DFT results

We ran rev-vdW-DF2 on N(CH₃)₂ loss from AlH(N(CH₃)₂)* to give AlH* + N(CH₃)₂* on NiAl(100) (Al-terminated) (remark: this method missed its lab check) and found that its activation energy from the adsorbed reactant is 0.72 eV.

We ran optB88-vdW//rev-vdW-DF2 on the reaction Al(dmap)(CH3)* → Al(dmap)* + CH3* on Al-terminated Ni2Al3(10-11) (dmap: 1-dimethylamino-2-propoxide) (remark: the same calculation in rev-vdW-DF2 missed its lab check) and found that its activation energy from the adsorbed reactant is 0.80 eV.

When the reaction RuF4* → RuF3* + F* on Al/Ru-terminated RuAl(110) is calculated with rev-vdW-DF2 (remark: this method missed its lab check), the activation energy from the adsorbed reactant is 0.47 eV.

When CCHCCCHCHCC* dissociation into CCCHCHCC* and CHC* on Rh(100) is calculated with optB88-vdW//rev-vdW-DF2 (remark: the same calculation in rev-vdW-DF2 missed its lab check; the barrier may be too low, as DFT didn't follow the whole path), the activation energy from the adsorbed reactant is 1.09 eV.

We ran rev-vdW-DF2 on CH₃OH(ads) → CH₂OH(ads) + H(ads) on Ru(0001) with 1.3 nm⁻² of preadsorbed 2,4-dimethylpentadienyl (1.59 nm² cell, dmpd: 2,4-dimethylpentadienyl) (remark: this method missed its lab check on clean surfaces' barriers) and found that its activation energy from the adsorbed reactant is 0.68 eV and its reverse activation barrier from the separately adsorbed products is 0.89 eV.

We ran optB88-vdW//rev-vdW-DF2 on the reaction SiH3CH2CHCH2* → CH2CHCH2* + SiH3* on Ni/Si-terminated NiSi(010) (axes b < a < c) (remark: the same calculation in rev-vdW-DF2 missed its lab check; a much lower path may exist) and found that its activation energy from the adsorbed reactant is 1.49 eV and its saddle-point energy with respect to the gaseous reactant is -1.01 eV.

When the reaction HCOOH* → HCOO* + H* on Ir(111) precovered with 1.9 (MeCp) per nm² (1.61 nm² cell) is calculated with r²SCAN+rVV10//rev-vdW-DF2 (remark: the same calculation in rev-vdW-DF2 missed its lab check on clean surfaces' barriers), the activation energy from the adsorbed reactant is 0.18 eV and the reverse activation barrier from the separately adsorbed products is 0.98 eV.

We ran r²SCAN+rVV10//rev-vdW-DF2 on the dissociation of adsorbed H₂ into 2 adsorbed H on Al/Sc-terminated Al₃Sc(111) precovered with N(CH₃)₂ at 4.3 per nm² (1.16 nm² cell) (remark: the same calculation in rev-vdW-DF2 missed its lab check on clean surfaces' barriers) and found that its activation energy from the adsorbed reactant is 0.49 eV, its reverse activation barrier from the separately adsorbed products is 0.89 eV and its saddle-point energy with respect to the gaseous reactant is 0.15 eV.